Relaxed structures from a DFT study of As on Ga's site at the Ga core of the 30° Shockley partial in GaP (F-43m)

They can include metastable forms and reference structures, such as a clean host or a free molecule. Learned potentials proposed many of the starting structures, and made any amorphous part.

The defect in the dipole's cell (AsGa287P288, charge -2), relaxed in r2SCAN:
576
Lattice="20.6184 -18.908 0.9328 19.5518 18.908 -0.8187 0 0 15.4207" pbc="T T T"
P 12.012 9.051 -0.34
Ga 27.624 9.832 -0.267
P 16.53 5.897 -0.171
Ga 25.433 6.68 -0.18
P 18.738 9.036 -0.155
P 25.41 9.034 -0.192
Ga 14.256 9.83 -0.223
P 14.281 12.196 -0.204
P 21.065 2.743 -0.056
Ga 16.59 3.537 -0.106
Ga 23.276 3.535 -0.074
P 23.217 5.892 -0.132
Ga 18.758 6.678 -0.137
Ga 20.965 9.822 -0.146
P 20.971 12.18 -0.118
Ga 16.525 12.973 -0.133
Ga 23.195 12.969 -0.139
P 16.586 15.331 -0.058
P 23.22 15.324 -0.068
Ga 14.621 0.387 0.042
Ga 18.827 16.134 -0.027
P 12.47 -0.452 0.119
Ga 21.181 0.384 0.053
Ga 25.823 -2.749 0.242
Ga 12.493 -2.819 0.261
P 28.177 -6.65 0.399
Ga 10.323 -6.066 0.435
P 10.348 -3.756 0.444
P 30.464 -3.39 0.41
Ga 30.414 -5.789 0.49
P 8.073 -6.739 0.577
Ga 5.88 -2.781 0.709
Ga 32.796 -2.625 0.766
P 5.931 -0.415 0.907
Ga 3.78 0.412 0.947
P 39.632 -0.407 1.048
P 33.071 -0.325 0.974
Ga 37.441 0.391 1.09
P 4.067 2.768 1.167
Ga 6.349 3.514 1.265
P 6.392 5.89 1.34
Ga 33.163 3.489 1.419
P 33.177 5.869 1.469
Ga 8.643 6.658 1.511
P 10.989 2.685 1.635
Ga 28.753 6.72 1.626
P 28.745 9.062 1.636
Ga 10.891 9.87 1.562
P 9.227 -0.621 1.654
P 30.885 2.816 1.714
Ga 13.211 3.522 1.738
P 13.16 5.891 1.662
P 26.549 5.905 1.742
Ga 15.395 6.679 1.742
P 15.383 9.042 1.716
Ga 24.301 9.822 1.744
P 17.726 2.748 1.843
Ga 26.588 3.548 1.811
P 19.883 5.892 1.799
Ga 22.104 6.678 1.795
P 22.08 9.035 1.778
Ga 17.619 9.823 1.77
P 17.635 12.183 1.796
P 24.302 12.175 1.769
Ga 19.867 12.972 1.818
P 24.387 2.747 1.863
Ga 19.942 3.534 1.859
P 19.913 15.33 1.891
Ga 22.14 16.134 1.882
P 15.692 -0.408 1.998
P 22.306 -0.407 1.99
P 28.726 -0.333 2.023
Ga 11.324 0.35 1.99
Ga 17.88 0.39 1.98
Ga 24.512 0.389 1.967
P 18.016 -16.145 2.104
Ga 20.239 -15.345 2.084
P 20.226 -3.551 2.112
Ga 15.787 -2.768 2.116
Ga 22.447 -2.765 2.12
P 20.3 -12.982 2.161
Ga 15.845 -12.223 2.211
Ga 22.533 -12.197 2.181
P 15.856 -9.858 2.239
P 22.553 -9.831 2.207
Ga 18.078 -9.062 2.199
P 18.06 -6.7 2.184
P 24.781 -6.683 2.231
Ga 13.623 -5.938 2.242
Ga 20.282 -5.911 2.174
P 13.594 -3.583 2.191
P 26.973 -3.511 2.217
Ga 11.431 -9.113 2.349
Ga 24.791 -9.051 2.26
Ga 27.018 -5.883 2.299
Ga 9.219 -2.909 2.322
Ga 29.214 -2.682 2.259
P 29.279 -9.861 2.399
P 11.43 -6.78 2.356
P 31.529 -6.652 2.445
As 30.809 0.56 2.375
Ga 6.969 -5.945 2.523
Ga 33.78 -5.892 2.644
P 6.984 -3.6 2.585
P 33.83 -3.531 2.712
Ga 36.094 -2.769 2.806
P 2.692 -0.407 2.849
Ga 7.241 0.323 2.79
Ga 0.516 0.403 2.898
P 36.32 -0.413 3
Ga 34.114 0.347 2.988
P 7.52 2.679 3.176
P 34.256 2.73 3.323
Ga 32.096 6.701 3.416
Ga 9.797 3.431 3.504
P 9.778 5.832 3.463
P 12.014 9.051 3.513
Ga 29.832 3.702 3.623
P 29.846 6.022 3.562
Ga 12.011 6.667 3.564
Ga 14.256 9.835 3.631
Ga 27.633 9.838 3.582
P 14.277 12.204 3.649
P 14.366 2.742 3.702
P 16.531 5.895 3.684
P 23.222 5.894 3.723
Ga 18.759 6.677 3.719
Ga 25.436 6.691 3.675
P 18.742 9.036 3.699
P 25.415 9.043 3.661
Ga 20.969 9.824 3.709
P 20.981 12.181 3.733
Ga 16.521 12.977 3.724
Ga 23.206 12.976 3.711
P 21.062 2.744 3.801
P 27.674 2.779 3.756
Ga 16.587 3.534 3.751
Ga 23.271 3.535 3.786
P 16.576 15.337 3.801
P 23.249 15.331 3.773
Ga 18.818 16.133 3.833
P 18.988 -0.403 3.922
Ga 14.543 0.384 3.891
Ga 21.19 0.386 3.91
P 21.335 -16.138 4.005
Ga 16.908 -15.356 4.049
Ga 23.582 -15.346 4.033
Ga 19.103 -2.762 4.03
P 12.363 -0.426 3.961
P 25.512 -0.411 3.967
Ga 27.67 0.414 3.955
P 16.959 -12.992 4.126
P 23.645 -12.981 4.11
Ga 19.183 -12.2 4.095
P 19.196 -9.838 4.126
Ga 21.425 -9.054 4.13
P 21.405 -6.693 4.112
Ga 16.946 -5.91 4.112
Ga 23.635 -5.913 4.142
P 16.894 -3.552 4.055
P 23.573 -3.554 4.074
Ga 12.459 -2.787 4.1
Ga 25.797 -2.757 4.116
Ga 25.896 -12.219 4.192
P 25.918 -9.842 4.2
Ga 14.753 -9.059 4.176
P 14.734 -6.705 4.168
P 12.543 -9.863 4.263
Ga 28.16 -9.048 4.302
P 28.166 -6.664 4.252
Ga 10.305 -5.969 4.27
Ga 30.406 -5.829 4.338
P 10.287 -3.634 4.262
P 30.421 -3.433 4.257
P 8.078 -6.726 4.426
Ga 5.918 -2.756 4.55
Ga 32.712 -2.713 4.638
P 6.039 -0.403 4.706
Ga 3.862 0.39 4.752
P 39.575 -0.406 4.922
Ga 30.875 0.686 4.887
P 32.973 -0.369 4.965
Ga 37.376 0.394 4.966
P 4.088 2.754 5.009
Ga 6.376 3.477 5.107
P 6.403 5.867 5.185
Ga 33.198 3.611 5.269
P 33.206 5.955 5.33
Ga 8.649 6.649 5.358
Ga 10.892 9.864 5.416
P 9.087 -0.562 5.499
P 10.984 2.681 5.497
P 30.977 2.926 5.489
P 13.16 5.89 5.517
Ga 28.743 6.752 5.515
P 28.739 9.089 5.506
Ga 13.198 3.518 5.595
P 26.54 5.924 5.606
Ga 15.394 6.677 5.594
P 15.386 9.042 5.567
P 22.082 9.034 5.632
Ga 17.622 9.823 5.622
Ga 24.303 9.826 5.599
P 17.643 12.183 5.645
P 24.305 12.177 5.622
P 17.721 2.748 5.701
P 24.369 2.753 5.731
Ga 19.939 3.532 5.718
Ga 26.565 3.57 5.667
P 19.883 5.891 5.655
Ga 22.104 6.678 5.65
Ga 19.876 12.973 5.668
P 19.932 15.332 5.736
Ga 22.163 16.138 5.722
P 15.656 -0.401 5.843
P 28.973 -0.35 5.804
Ga 17.855 0.39 5.83
Ga 20.228 -15.347 5.941
P 22.257 -0.409 5.877
Ga 11.166 0.32 5.865
Ga 24.441 0.394 5.878
P 17.999 -16.145 5.965
P 20.292 -12.984 6.017
Ga 22.528 -12.197 6.036
P 18.06 -6.688 6.045
Ga 20.281 -5.907 6.034
P 13.564 -3.558 6.039
P 20.218 -3.549 5.975
Ga 15.763 -2.76 5.97
Ga 22.437 -2.765 5.984
Ga 15.87 -12.18 6.069
P 15.867 -9.827 6.099
P 22.549 -9.833 6.061
Ga 24.789 -9.055 6.113
Ga 18.086 -9.046 6.058
P 24.779 -6.688 6.084
Ga 13.609 -5.913 6.094
P 26.976 -3.522 6.071
Ga 29.213 -2.694 6.119
Ga 11.421 -9.073 6.199
P 11.407 -6.73 6.195
Ga 27.016 -5.891 6.155
Ga 9.179 -2.764 6.194
P 29.281 -9.869 6.251
P 31.526 -6.658 6.302
Ga 6.969 -5.932 6.374
P 6.984 -3.595 6.439
Ga 33.778 -5.896 6.501
P 33.817 -3.528 6.582
Ga 36.086 -2.763 6.666
P 2.741 -0.403 6.666
Ga 7.317 0.316 6.71
Ga 0.555 0.399 6.723
P 36.238 -0.397 6.878
Ga 34.021 0.423 6.965
P 7.513 2.692 7.053
P 34.235 2.782 7.182
P 9.779 5.841 7.32
Ga 32.088 6.729 7.281
Ga 9.783 3.442 7.351
Ga 29.87 3.621 7.447
P 29.863 5.97 7.412
Ga 12.011 6.669 7.418
P 12.016 9.052 7.369
Ga 27.624 9.861 7.444
P 16.529 5.895 7.538
Ga 25.431 6.696 7.54
P 25.412 9.049 7.522
Ga 14.26 9.831 7.481
P 14.286 12.198 7.496
P 14.357 2.744 7.558
P 27.69 2.784 7.581
Ga 16.578 3.534 7.607
P 23.216 5.899 7.585
Ga 18.758 6.677 7.573
P 18.742 9.036 7.553
Ga 20.97 9.824 7.563
P 20.984 12.182 7.587
Ga 16.531 12.975 7.571
Ga 23.209 12.978 7.562
P 16.596 15.335 7.641
P 23.251 15.333 7.627
Ga 14.515 0.383 7.749
Ga 27.825 0.431 7.7
P 21.055 2.746 7.665
Ga 23.266 3.541 7.651
Ga 18.842 16.134 7.676
P 21.347 -16.14 7.849
P 12.335 -0.412 7.817
P 18.947 -0.401 7.79
P 25.626 -0.392 7.774
Ga 21.15 0.387 7.787
Ga 23.594 -15.35 7.87
Ga 16.907 -15.348 7.911
P 16.873 -3.543 7.912
P 23.586 -3.546 7.926
Ga 19.086 -2.759 7.889
P 16.962 -12.984 7.982
P 23.649 -12.985 7.958
Ga 19.187 -12.198 7.953
Ga 25.901 -12.224 8.031
P 19.201 -9.835 7.98
P 25.919 -9.847 8.049
Ga 21.429 -9.051 7.986
Ga 14.746 -9.043 8.034
P 14.718 -6.687 8.024
P 21.412 -6.69 7.966
Ga 16.934 -5.901 7.97
Ga 23.642 -5.908 7.996
Ga 12.434 -2.765 7.962
Ga 25.813 -2.748 7.964
P 12.528 -9.827 8.122
P 28.165 -6.671 8.108
Ga 10.294 -5.933 8.127
P 10.26 -3.603 8.116
P 30.419 -3.447 8.115
Ga 28.161 -9.054 8.154
Ga 30.405 -5.836 8.198
P 8.072 -6.71 8.283
Ga 5.92 -2.759 8.401
Ga 32.698 -2.696 8.514
P 6.04 -0.4 8.573
Ga 3.873 0.397 8.595
P 39.629 -0.405 8.753
Ga 37.427 0.395 8.785
P 32.855 -0.346 8.882
P 4.087 2.763 8.859
Ga 6.363 3.514 8.947
P 6.398 5.892 9.04
Ga 33.167 3.602 9.147
P 33.202 5.95 9.183
Ga 8.649 6.656 9.211
Ga 28.752 6.749 9.347
Ga 10.895 9.864 9.273
P 10.975 2.69 9.352
P 30.954 2.885 9.355
Ga 13.19 3.521 9.449
P 13.158 5.893 9.374
Ga 15.392 6.677 9.449
P 15.386 9.041 9.422
P 28.741 9.09 9.352
P 9.087 -0.546 9.508
Ga 26.603 3.553 9.524
P 19.877 5.891 9.513
P 26.553 5.914 9.456
Ga 22.098 6.68 9.509
P 22.078 9.036 9.491
Ga 17.622 9.823 9.475
Ga 24.299 9.828 9.457
P 17.646 12.183 9.498
P 24.299 12.179 9.48
Ga 19.879 12.975 9.521
P 28.879 -0.386 9.639
P 17.709 2.747 9.559
P 24.396 2.753 9.578
Ga 19.929 3.532 9.576
P 19.942 15.334 9.59
Ga 22.176 16.139 9.577
P 15.608 -0.397 9.722
P 22.309 -0.403 9.708
Ga 11.166 0.338 9.735
Ga 17.818 0.389 9.701
Ga 24.515 0.394 9.691
P 18.017 -16.145 9.811
Ga 20.244 -15.348 9.788
P 20.227 -3.546 9.822
Ga 15.745 -2.754 9.832
Ga 22.447 -2.761 9.834
P 20.301 -12.985 9.87
Ga 15.866 -12.182 9.924
Ga 22.536 -12.201 9.888
P 15.868 -9.827 9.947
P 22.552 -9.836 9.915
Ga 18.088 -9.045 9.91
P 18.064 -6.688 9.893
P 24.778 -6.692 9.938
Ga 20.286 -5.905 9.885
P 13.541 -3.546 9.904
P 26.97 -3.535 9.925
Ga 24.79 -9.058 9.964
Ga 13.597 -5.9 9.957
Ga 27.013 -5.898 10.01
Ga 29.203 -2.709 9.973
Ga 30.946 0.619 9.968
P 29.282 -9.864 10.108
Ga 11.411 -9.04 10.065
P 11.383 -6.687 10.07
Ga 9.166 -2.764 10.065
P 31.534 -6.661 10.158
Ga 6.964 -5.939 10.234
Ga 33.791 -5.909 10.348
P 6.979 -3.604 10.297
P 33.848 -3.549 10.415
Ga 36.118 -2.777 10.511
P 2.797 -0.401 10.532
Ga 7.264 0.37 10.538
Ga 0.605 0.4 10.573
P 36.353 -0.418 10.697
Ga 34.159 0.359 10.771
P 7.484 2.726 10.901
P 34.26 2.747 11.019
Ga 32.098 6.726 11.129
Ga 9.764 3.443 11.196
P 9.774 5.842 11.179
P 12.014 9.052 11.229
Ga 29.891 3.694 11.298
P 29.86 6.017 11.268
Ga 12.007 6.668 11.276
Ga 14.259 9.828 11.337
Ga 27.634 9.839 11.304
P 14.344 2.738 11.417
P 27.726 2.763 11.439
P 16.522 5.892 11.396
P 23.223 5.896 11.435
Ga 18.752 6.676 11.431
Ga 25.439 6.694 11.386
P 18.738 9.037 11.41
P 25.414 9.047 11.375
Ga 20.966 9.826 11.42
P 14.287 12.193 11.354
P 20.98 12.186 11.446
Ga 16.532 12.969 11.426
Ga 23.207 12.979 11.423
P 21.064 2.746 11.51
Ga 16.571 3.529 11.466
Ga 23.275 3.537 11.494
P 16.603 15.326 11.497
P 23.252 15.338 11.494
Ga 18.844 16.132 11.527
P 18.985 -0.402 11.619
P 25.611 -0.401 11.646
Ga 14.465 0.38 11.645
Ga 21.19 0.387 11.618
Ga 27.809 0.382 11.588
P 21.356 -16.138 11.702
Ga 23.598 -15.348 11.722
Ga 19.099 -2.759 11.736
P 12.248 -0.417 11.741
Ga 16.916 -15.351 11.757
P 16.968 -12.986 11.832
P 23.653 -12.982 11.816
Ga 19.192 -12.198 11.805
P 19.203 -9.835 11.833
Ga 21.431 -9.051 11.839
P 21.413 -6.69 11.82
Ga 16.944 -5.905 11.818
P 16.888 -3.548 11.753
P 23.588 -3.549 11.781
Ga 12.425 -2.768 11.841
Ga 25.817 -2.754 11.822
Ga 25.899 -12.207 11.887
P 25.921 -9.834 11.906
Ga 14.756 -9.047 11.883
P 14.731 -6.695 11.866
Ga 23.644 -5.91 11.851
P 12.541 -9.838 11.959
Ga 28.164 -9.044 12.01
P 28.174 -6.662 11.962
Ga 10.269 -5.9 12.022
P 10.221 -3.536 12.035
P 30.446 -3.432 11.965
P 8.067 -6.722 12.146
Ga 30.416 -5.823 12.051
Ga 5.933 -2.783 12.263
Ga 32.755 -2.732 12.35
P 6.118 -0.418 12.445
Ga 3.914 0.398 12.487
Ga 31.048 0.609 12.457
P 39.672 -0.41 12.585
Ga 37.495 0.4 12.618
P 33.116 -0.419 12.719
P 4.088 2.766 12.722
Ga 6.35 3.541 12.806
P 6.394 5.909 12.898
Ga 33.21 3.591 12.984
P 33.214 5.94 13.03
Ga 8.647 6.665 13.069
Ga 10.893 9.877 13.131
P 10.936 2.666 13.22
P 31.006 2.852 13.167
P 13.145 5.875 13.232
Ga 28.759 6.718 13.227
P 28.746 9.062 13.22
Ga 13.181 3.499 13.31
Ga 26.591 3.554 13.342
P 26.549 5.91 13.307
Ga 15.384 6.669 13.308
P 15.379 9.036 13.28
P 22.076 9.033 13.344
Ga 17.616 9.82 13.333
Ga 24.297 9.818 13.312
P 24.292 12.17 13.34
P 17.723 2.747 13.408
P 24.39 2.748 13.427
Ga 19.94 3.533 13.425
P 19.881 5.891 13.364
Ga 22.102 6.677 13.359
P 17.638 12.18 13.359
Ga 19.871 12.974 13.38
Ga 22.155 16.139 13.439
P 15.679 -0.41 13.537
P 29.087 -0.332 13.488
Ga 17.871 0.389 13.528
P 19.925 15.334 13.451
Ga 20.248 -15.343 13.641
P 22.301 -0.406 13.566
Ga 24.502 0.389 13.552
P 18.026 -16.141 13.661
P 20.304 -12.98 13.725
Ga 22.537 -12.194 13.743
P 18.066 -6.69 13.747
Ga 20.287 -5.906 13.739
P 13.578 -3.578 13.739
P 20.228 -3.547 13.675
Ga 15.774 -2.769 13.677
Ga 22.448 -2.764 13.686
Ga 11.168 0.343 13.732
Ga 15.874 -12.186 13.775
P 15.871 -9.831 13.8
P 22.556 -9.829 13.771
Ga 18.09 -9.047 13.764
Ga 24.794 -9.048 13.823
P 24.788 -6.68 13.794
Ga 13.617 -5.932 13.803
P 27.002 -3.511 13.776
Ga 29.249 -2.673 13.83
Ga 11.424 -9.094 13.902
P 11.414 -6.753 13.89
Ga 27.027 -5.879 13.864
P 29.282 -9.855 13.965
P 31.531 -6.645 14.02
Ga 6.958 -5.963 14.096
Ga 9.169 -2.892 14.074
Ga 33.793 -5.907 14.208
P 6.954 -3.622 14.179
P 33.857 -3.555 14.281
Ga 36.122 -2.773 14.363
P 2.755 -0.399 14.384
Ga 0.564 0.403 14.433
P 36.454 -0.427 14.52
Ga 7.075 0.389 14.464
Ga 34.288 0.356 14.615
P 9.164 -0.608 14.789
P 7.462 2.729 14.754
P 34.281 2.736 14.865
P 9.766 5.843 15.035
Ga 32.097 6.688 14.983
Ga 9.759 3.449 15.072
Ga 29.883 3.537 15.124
P 29.881 5.905 15.127
Ga 12.005 6.667 15.132
P 14.37 2.738 15.267
P 27.682 2.783 15.282
Ga 27.866 0.444 15.355
P 18.98 -0.404 15.479
P 25.662 -0.393 15.476
P 21.345 -16.136 15.563
Ga 16.922 -15.348 15.613
Ga 23.589 -15.346 15.587
P 16.893 -3.556 15.612
P 23.592 -3.543 15.634
Ga 19.102 -2.763 15.591
P 16.97 -12.986 15.688
P 23.65 -12.98 15.672
Ga 19.192 -12.196 15.662
P 19.203 -9.834 15.689
Ga 14.751 -9.069 15.74
Ga 21.432 -9.049 15.695
P 14.732 -6.713 15.726
P 21.415 -6.687 15.675
Ga 16.944 -5.915 15.674
Ga 23.647 -5.905 15.705
Ga 25.897 -12.208 15.753
P 12.536 -9.87 15.819
P 25.922 -9.833 15.766
Ga 28.164 -9.036 15.868
